Pca2₁ HfO2 with 6.25% Al on cation sites and 3.12% H on anion sites, stress-free, Hf30Al2O62H2 SQS supercell, one configuration by DFT-PBEsol (remark: not checked against measurements) -> mean electronic dielectric constant 5.09
layer-doped Pca21 ZrO2 (Al cation fraction 12.5%, adjacent cation planes parallel to the ab plane filled in succession, charge compensated by vacancies on 3.12% of the O sublattice), unstrained Zr28Al4O62 supercell by DFT-PBEsol (remark: not checked against measurements) -> mean electronic dielectric constant 5.22
Pca2_1 HfO2:(Al,Sc) with 3.12% Al and 3.12% Sc on the cation sublattice and 1.56% charge-compensating V_O on the O sublattice, stress-free, Hf30AlScO63 SQS supercell, one configuration by DFT-r2SCAN (remark: not checked against measurements) -> mean electronic dielectric constant 4.64
Sc/V co-substituted Pca2₁ Hf0.5Zr0.5O2 (Sc on 9.38% of cation sites, V on 9.38% of cation sites), stress-free, Hf13Zr13Sc3V3O64 SQS supercell, one configuration by DFT-r2SCAN (remark: not checked against measurements) -> mean electronic dielectric constant 5.13
tetragonal (P42/nmc) Hf0.5Zr0.5O2 co-doped with Al on 3.12% and Gd on 3.12% of the cation sites, with compensating vacancies on 1.56% of the O sites, stress-free, Hf15Zr15AlGdO63 SQS supercell, one configuration by DFT-HSE06 (remark: not checked against measurements; the tetragonal cell is distorted, and is tetragonal only on average) -> mean electronic dielectric constant 4.50
Ge/Ce co-substituted Pca2₁ Hf0.5Zr0.5O2 (Ge on 6.25% of cation sites, Ce on 6.25% of cation sites), stress-free, Hf14Zr14Ge2Ce2O64 SQS supercell, one configuration by DFT-PBEsol (remark: not checked against measurements) -> mean electronic dielectric constant 5.46
monoclinic (P21/c) HfO2 with Ba on 6.25% of the cation sites and Nb on 12.5% of the cation sites, stress-free, one quasi-random Hf26Nb4Ba2O64 cell by DFT-PBEsol (remark: not checked against measurements) -> mean electronic dielectric constant 5.20
P42/nmc HfO2 with 1.56% of the anion sites occupied by N and 1.56% by H, unstrained Hf32O62NH supercell by r2SCAN+rVV10 (remark: not checked against measurements) -> mean electronic dielectric constant 4.84
Hf0.5Zr0.5O2:Tb (Pca2₁, 18.8% cation-site substitution, 4.69% of O sites vacant for charge balance), stress-free, Hf13Zr13Tb6O61 SQS supercell, one configuration by DFT-r2SCAN (remark: not checked against measurements; the polar phase is strongly distorted; a more distorted form of the stress-free polar phase is lower) -> mean electronic dielectric constant 4.67
monoclinic (P21/c) Hf0.5Zr0.5O2 with Y on 6.25% of the cation sites and Cl on 3.12% of the anion sites, stress-free, one quasi-random Hf15Zr15Y2O62Cl2 cell by r2SCAN+rVV10 (remark: not checked against measurements) -> mean electronic dielectric constant 4.77
(Y, Mo) co-doped monoclinic ZrO2 (P21/c) with 6.25% Y and 3.12% Mo on the cation sites, stress-free, Zr29Y2MoO64 SQS supercell, one configuration by DFT-HSE06 (remark: not checked against measurements) -> mean electronic dielectric constant 4.54
P21/c monoclinic HfO2 with 3.12% La and 3.12% Y cation-site substitution and 1.56% compensating O-site vacancies, stress-free, Hf30LaYO63 SQS supercell, one configuration by DFT-HSE06 (remark: not checked against measurements) -> mean electronic dielectric constant 4.23